Computed values

the aqueous cleavage of the Si-N bond of Si(OH)3-NH2 (a cluster model of silicon nitride) by OH⁻, 6 further explicit waters, etchant at 1 mol/L, associative path by LC-ωPBE-D3(BJ)/SMD//B3LYP-D4 (remark: this method missed its lab check) => ΔG(separated reactants → reactant complex) at 25 °C -13.5 kJ/mol, Gibbs free energy of the first transition state (Si-O bond formation and 2 H transfers) relative to the separated reactants at 25 °C 33.2 kJ/mol, Gibbs free energy of the intermediate (adduct) relative to the separated reactants at 25 °C -11.8 kJ/mol, relative free energy of TS2 at 25 °C (Si-N cleavage, separated reactants taken as zero) -4.5 kJ/mol, Gibbs free energy change from the separated reactants to the product complex at 25 °C -59.9 kJ/mol
aqueous wet-etch step breaking the Sb-O bond of Sb(OH)₂-OSb(OH)₂ with H₃PO₄ (cluster model of the native oxide of an III-V compound of Sb), 3 added explicit waters, c(etchant) = 1 mol/L, along the associative path by LC-ωPBE-D3(BJ)/SMD//B3LYP-D4 (remark: this method missed its lab check) => ΔG(separated reactants → reactant complex) at 25 °C 2.6 kJ/mol
Ge-H bond breaking of Ge(SiH₃)₃-H, modeling SiGe, by water with the help of NH₃ in aqueous medium, 3 extra explicit H2O, [etchant] = 1 M, direct route, no adduct by LC-ωPBE-D3(BJ)/SMD//B3LYP-D4 (remark: this method missed its lab check) => ΔG(separated reactants → reactant complex) at 25 °C 23.9 kJ/mol, free energy change at 25 °C from the separate reactants to the transition state for Ge-O bond making, Ge-H bond breaking and H transfer 144.9 kJ/mol, Gibbs free energy change from the separated reactants to the product complex at 25 °C 37.0 kJ/mol
wet chemical oxidation of the Si-Si bond in silicon (cluster model Si(SiH₃)₂F-SiH₃) by aqueous ClO⁻, 3 extra explicit H2O, [etchant] = 1 M, multistep oxidation pathway by LC-ωPBE-D3(BJ)/SMD//B3LYP-D4 (remark: this method missed its lab check) => ΔG(separated reactants → reactant complex) at 25 °C 37.4 kJ/mol, Gibbs free energy of the intermediate (adduct) relative to the separated reactants at 25 °C 7.6 kJ/mol, Gibbs energy of the second transition state relative to the separated reactants (Si-O forms, Si-Si breaks and O-Cl breaks, 25 °C) 57.5 kJ/mol, Gibbs free energy change from the separated reactants to the product complex at 25 °C -475.5 kJ/mol
the aqueous cleavage of the Si-N bond of Si(SiH3)3-NHSiH3 (a cluster model of silicon-rich nitride) by HF2⁻, 3 further explicit waters, etchant at 1 mol/L, associative path by ωB97M-V/C-PCM//B3LYP-D4 (remark: this method missed its lab check) => ΔG(separated reactants → reactant complex) at 25 °C 32.5 kJ/mol, G_rel of the Si–F bond-forming, H-transfer transition state TS1 (25 °C, zero at separated reactants) 53.2 kJ/mol, Gibbs free energy of the intermediate (adduct) relative to the separated reactants at 25 °C 20.2 kJ/mol, Gibbs free energy change from the separated reactants to the product complex at 25 °C -9.9 kJ/mol
the aqueous cleavage of the Si-N bond of Si(NH2)2(OH)-NHSiH3 (a cluster model of silicon nitride) by H3PO4, 6 further explicit waters, etchant at 1 mol/L, associative path by r2SCAN-D4/SMD//B3LYP-D4 (remark: this method missed its lab check) => ΔG(separated reactants → reactant complex) at 25 °C -20.4 kJ/mol, relative Gibbs energy of TS1 (Si-O formation, 25 °C, separated reactants taken as zero) 15.4 kJ/mol, relative Gibbs energy of intermediate 1 (adduct, 25 °C, separated reactants = 0) -34.1 kJ/mol, ΔG(separated reactants → TS2) at 25 °C with 2 H transfers in TS2 -22.6 kJ/mol, Gibbs free energy of the second intermediate (adduct) relative to the separated reactants at 25 °C -62.7 kJ/mol, ΔG(isolated reactants → TS3) at 25 °C with the Si-O bond forming in TS3 -16.9 kJ/mol
Si(OH)₂-Si + ClO⁻ reaction (aqueous Si-Si oxidation, Si(100) modeled as an edge of the H-terminated Si10 cage), 3 additional explicit water molecules, 1 M etchant, single-step oxidation by ωB97M-V/SMD//B3LYP-D4 (remark: this method missed its lab check) => ΔG(separated reactants → reactant complex) at 25 °C 13.0 kJ/mol, Gibbs energy of the transition state relative to the separated reactants (2 Si-O bonds form, Si-Si breaks and O-Cl breaks, 25 °C) 31.9 kJ/mol, Gibbs free energy change from the separated reactants to the product complex at 25 °C -485.6 kJ/mol
oxidation of the Si–H bond in the silicon cluster model SiH(SiH₃)(OH)–H by aqueous H₂O₂, 3 extra explicit H2O, [etchant] = 1 M, multistep oxidation pathway by r2SCAN-D4/SMD//B3LYP-D4 (remark: this method missed its lab check) => ΔG(separated reactants → reactant complex) at 25 °C 17.8 kJ/mol, Gibbs free energy of the intermediate (adduct) relative to the separated reactants at 25 °C 57.4 kJ/mol, G_rel of TS2 (H–O formation + Si–H scission + O–O scission + H transfer, 25 °C, zero at isolated reactants) 68.6 kJ/mol, Gibbs free energy change from the separated reactants to the product complex at 25 °C -429.4 kJ/mol
Si–Ge bond cleavage in SiH(OH)₂-GeH₃ (SiGe cluster model) by OH⁻ and N(CH₃)₄⁺ in aqueous solution, 3 extra explicit H2O, [preassociated etchant] = 1 M, associative mechanism by r2SCAN-D4/SMD//B3LYP-D4 (remark: this method missed its lab check) => ΔG(separated reactants → reactant complex) at 25 °C -19.9 kJ/mol, Gibbs free energy of the first transition state (Si-O bond formation and 2 H transfers) relative to the separated reactants at 25 °C 26.8 kJ/mol, relative Gibbs energy of intermediate 1 (adduct, 25 °C, separated reactants = 0) -2.3 kJ/mol, second-intermediate free energy referenced to the free reactants (bond broken, entering group bonded to the centre, 25 °C) -52.9 kJ/mol, Gibbs free energy change at 25 °C from the isolated reactants to the third transition state (transfer of hydrogen) -46.6 kJ/mol, Gibbs free energy change from the separated reactants to the product complex at 25 °C -108.6 kJ/mol
HCl-induced splitting of AlCl₂(H₂O)-SbH₂ (AlSb model cluster) at its Al–Sb bond under aqueous conditions, direct reaction with 1 M pre-associated etchant without forming an adduct, 3 extra explicit solvent waters by ωB97M-V/C-PCM//B3LYP-D4 (remark: this method missed its lab check; includes the metal's uptake of water; the metal may hold too few waters) => ΔG(separated reactants → reactant complex) at 25 °C 7.2 kJ/mol, free energy of TS1 (H transfer) relative to isolated reactants at 25 °C 41.4 kJ/mol, free energy of the intermediate with respect to the isolated reactants at 25 °C (bond unbroken, no new group on the metal center except water) -73.7 kJ/mol, free energy of the second transition state with respect to the isolated reactants, Al–Cl bond making and Al–Sb bond breaking, 25 °C -15.8 kJ/mol, Gibbs free energy change from the separated reactants to the product complex at 25 °C -89.9 kJ/mol
H₃O⁺-assisted cleavage of the Si–N bond of Si(NH₂)F₂-NHSiH₃ (a Si3N4 model cluster) by H₃PO₄ in water, 3 extra explicit H2O, [preassociated etchant] = 1 M, associative mechanism by LC-ωPBE-D3(BJ)/SMD//B3LYP-D4 (remark: this method missed its lab check) => ΔG(separated reactants → reactant complex) at 25 °C 18.4 kJ/mol, relative Gibbs energy of intermediate 1 (adduct, 25 °C, separated reactants = 0) -36.7 kJ/mol, ΔG‡(TS2, H transfer) measured from the separated reactants at 25 °C -11.0 kJ/mol, Gibbs free energy of the second intermediate (adduct) relative to the separated reactants at 25 °C -45.5 kJ/mol, ΔG(isolated reactants → TS3) at 25 °C with the Si-O bond forming in TS3 -23.5 kJ/mol, Gibbs energy ΔG at 25 °C of the third intermediate (an adduct) referenced to infinitely separated reactants -84.1 kJ/mol
H₃PO₄-induced splitting of Si(OSiH₃)F₂-OSiH₃ (SiO₂ model cluster) at its Si–O bond under aqueous conditions, 2 added explicit waters, c(etchant) = 1 mol/L, along the associative path by r2SCAN-D4/SMD//B3LYP-D4 (remark: this method missed its lab check) => ΔG(separated reactants → reactant complex) at 25 °C 26.1 kJ/mol, relative Gibbs energy of intermediate 1 (adduct, 25 °C, separated reactants = 0) 23.3 kJ/mol, Gibbs free energy of the second intermediate (adduct) relative to the separated reactants at 25 °C 48.5 kJ/mol, ΔG(TS3, Si–O cleavage) vs. separated reactants at 25 °C 60.8 kJ/mol, Gibbs free energy change from the separated reactants to the product complex at 25 °C 25.9 kJ/mol
aqueous cleavage of the Si-N bond of Si(NH₂)F₂-NHSiH₃ (a cluster model of silicon nitride) by the HO₂⁻ anion with its O-O bond intact, 3 added explicit waters, c(etchant) = 1 mol/L, along the associative path by ωB97M-V/C-PCM//B3LYP-D4 (remark: this method missed its lab check) => ΔG(separated reactants → reactant complex) at 25 °C 18.2 kJ/mol, relative Gibbs energy of TS1 (Si-O formation, 25 °C, separated reactants taken as zero) 31.2 kJ/mol, relative Gibbs energy of intermediate 1 (adduct, 25 °C, separated reactants = 0) -29.2 kJ/mol, ΔG‡(TS2, H transfer) measured from the separated reactants at 25 °C -7.1 kJ/mol, Gibbs free energy of the second intermediate (adduct) relative to the separated reactants at 25 °C -10.5 kJ/mol, ΔG‡(TS3) relative to separated reactants (Si–O formation + 2 H transfers, 25 °C) 7.7 kJ/mol
the aqueous cleavage of the Si-O bond of Si(CH3)(OH)2-OSiH3 (a cluster model of a low-k organosilicate) by F⁻, 2 further explicit waters, etchant at 1 mol/L, associative path by DLPNO-CCSD(T)/CBS//B3LYP-D4 plus ωB97M-V/SMD solvation (remark: this method missed its lab check) => ΔG(separated reactants → reactant complex) at 25 °C 6.1 kJ/mol, relative Gibbs energy of TS1 (Si-F formation, 25 °C, separated reactants taken as zero) 43.2 kJ/mol, Gibbs free energy of the intermediate (adduct) relative to the separated reactants at 25 °C 25.1 kJ/mol, relative free energy of TS2 at 25 °C (Si-O cleavage, separated reactants taken as zero) 48.5 kJ/mol, Gibbs free energy change from the separated reactants to the product complex at 25 °C 16.4 kJ/mol
aqueous cleavage of the Si-Si bond of SiH(OH)-SiH2 in the ring SiH(OH)(SiH2)5 (a cluster model of amorphous silicon) by water, adduct-free direct route in pure H₂O, 3 explicit waters in addition to the reactants by ωB97M-V/C-PCM//B3LYP-D4 (remark: this method missed its lab check) => ΔG(separated reactants → reactant complex) at 25 °C 17.9 kJ/mol, ΔG(TS1) vs. separated reactants (Si-O forms, Si-Si breaks, H transfer, 25 °C) 101.7 kJ/mol, ΔG of the intermediate vs. separated reactants (bond broken, new group bound to the center, 25 °C) 90.0 kJ/mol, ΔG(separated reactants → TS2) at 25 °C with 2 H transfers in TS2 89.8 kJ/mol, Gibbs free energy change from the separated reactants to the product complex at 25 °C -74.0 kJ/mol
aqueous-phase hydrolysis of the Ge-Si linkage by water in the GeH₂F-SiH₃ cluster representing SiGe, adduct-free direct route in pure H₂O, 3 explicit waters in addition to the reactants by ωB97M-V/SMD//B3LYP-D4 (remark: this method missed its lab check) => ΔG(separated reactants → reactant complex) at 25 °C 18.1 kJ/mol, Gibbs energy of activation Δ‡G with respect to the separate reactants (Ge-O forms as Ge-Si breaks, transfer of 3 H, T = 25 °C) 166.1 kJ/mol, Gibbs free energy change from the separated reactants to the product complex at 25 °C -6.5 kJ/mol